InP in P-6m2, No. 187 by GGA-PBEsol → bulk modulus 74 GPa; vs lab value: InP (zincblende, F-43m): bulk modulus 72.3 GPa (300 K, derived from measured elastic stiffnesses)
SnSiC in Cm, No. 8 by GGA-PBEsol → N(E) within ~0.2 eV of E_F 0.262 states/eV per atom